First-principles data

compound	symmetry	system	method	remark	Fermi contact hyperfine parameter a of ¹¹⁵In [MHz]	¹¹⁵In anisotropic HF coupling A_aniso (A∥ = A_iso + 2A_aniso) [MHz]
bixbyite In2O3	Ia-3	silver on the indium site, charge -1, spin 1/2, on the In site with 6 O at a mean 2.19 Å, about C2 symmetry, nucleus: In with 6 O at 2.14 to 2.24 Å, 3.77 Å from the atom with the most spin, mean of 2 alike	DD-PBE0 on HSE06 geometries	the isotropic part lacks core polarization	-16.3	1.56